{"compound": "Co-Pt-Ni-Al compound Co2PtNiAl4", "space_group": "Amm2", "method": "WC", "electronic DOS in a window of about ±0.4 eV centered on the Fermi energy [states/eV per atom]": 0.543, "DOS spin polarization near E_F [%]": -7.82, "largest local magnetic moment (spin contribution) [Bohr magnetons]": 0.645}
{"compound": "Ta2WMo3", "space_group": "Amm2", "system": "(010) surface, 9.2 Å film", "method": "PBE", "remark": "doubtful", "electronic DOS in a window of about ±0.2 eV centered on the Fermi energy [states/eV per atom]": 0.738}